- AgZnSeH (R3̄m): M06 calculated energy gap 2.8 eV
- C₁₂H₁₂N₂Te₂ (P1̄), at 1.5 GPa: B3PW91 calculated energy gap 2.5 eV
- Na₂TlPTe₄ (I4̄2m): SevenNet-l3i5 (machine-learned potential) (remark: doubtful: it relaxed to a cell whose proportions differ from the given one's by over 8%) ΔEf -0.4 eV/atom
- ScPt₂Hg (P4/mmm): r2SCAN V/N 17 Å³ per atom
- ZrTiVN₃ (P3m1): PBEsol density of electronic states g(E) within roughly 0.2 eV on either side of the Fermi level 0.515 states/eV per atom
- Hf₃Cr₂In₃ (Immm), spins alternating (010) planes: r2SCAN magnetization M 0.0 μB per atom
- AgCu3Al6 (P3m1): SevenNet-0 (machine-learned potential) (remark: without LO-TO splitting) highest-frequency Γ mode without LO–TO splitting 315 cm-1
- La3YSc2O9 (P3m1), on the lattice of La3YLu2O9: HSEsol calculated direct band gap 4.986 eV
- Y₂PdAu₃Ga₄ (P4̄m2), on the lattice of Y2PdCu3Ga4: r2SCAN (remark: doubtful: the result may have an error that comes from the set-up or the analysis) K0 151 GPa
- TiAu₄ (I4/m), +1% uniaxial strain along [100]: HISS density of electronic states g(E) within roughly 0.2 eV on either side of the Fermi level 0.284 states/eV per atom, E(ε) − E(0) 0.349 meV per atom, uniaxial stress (tension positive) 0.746 GPa
- MgZn₃Se₄ (Cm): HSE06 average distance from the Mg site to its 4 nearest neighbors 2.547 Å
- Cr3Si (Fm-3m): LDA (VWN) density of electronic states g(E) within roughly 0.2 eV on either side of the Fermi level 1.016 states/eV per atom, average vF 2.697 10⁵ m/s, spin polarization around the Fermi energy -3.96 %, highest spin magnetic moment among all atomic sites 0.451 Bohr magnetons